DFT-PBEsol gives Zr₂CoSi₂(010) surface in C2/m (5.8 Å film) an electron work function of 4.10 eV.